formula & space group & method & result \\
\hline
Ag2ZrSn & #123 & DFT-r2SCAN & mean Bader charge (Ag) -0.43 e; mean Bader charge (Zr) 1.42 e; mean Bader charge (Sn) -0.55 e \\
PdCu2Ga3 & #26 & DFT-r2SCAN & mean Bader charge (Pd) -0.62 e; mean Bader charge (Cu) -0.17 e; mean Bader charge (Ga) 0.32 e \\
Ca4FeN4 & #73 & DFT-r2SCAN & mean Bader charge (Ca) 1.44 e; mean Bader charge (Fe) 0.93 e; mean Bader charge (N) -1.67 e \\
Mg5Ir3 & #65 & DFT-r2SCAN & mean Bader charge (Mg) 1.56 e; mean Bader charge (Ir) -2.60 e \\
GdLu3S6 & P21/m & DFT-r2SCAN & mean Bader charge (Gd) 1.95 e; mean Bader charge (Lu) 2.00 e; mean Bader charge (S) -1.32 e \\
Zr4PtCu & #123 & DFT-r2SCAN & mean Bader charge (Pt) -1.83 e; mean Bader charge (Cu) -1.22 e \\
InSnO2F & #99 & r²SCAN+rVV10 & mean Bader charge (In) 1.99 e; mean Bader charge (Sn) 1.44 e; mean Bader charge (O) -1.31 e; mean Bader charge (F) -0.82 e \\
Rh2TaSn & #139 & DFT-r2SCAN & mean Bader charge (Rh) -0.81 e; mean Bader charge (Ta) 1.34 e; mean Bader charge (Sn) 0.29 e \\
Mg5Au3 & #140 & DFT-r2SCAN & mean Bader charge (Mg) 1.50 e; mean Bader charge (Au) -2.50 e \\
Y2RuPt3Ge4 & #115 & DFT-r2SCAN & mean Bader charge (Y) 1.83 e; mean Bader charge (Ru) -0.49 e; mean Bader charge (Pt) -1.35 e; mean Bader charge (Ge) 0.22 e \\
Hf2ZrSe & #63 & DFT-r2SCAN & mean Bader charge (Hf) 0.36 e; mean Bader charge (Zr) 0.92 e; mean Bader charge (Se) -1.64 e \\
La2YS3 & #139 & DFT-r2SCAN & mean Bader charge (La) 1.54 e; mean Bader charge (Y) 1.79 e; mean Bader charge (S) -1.62 e \\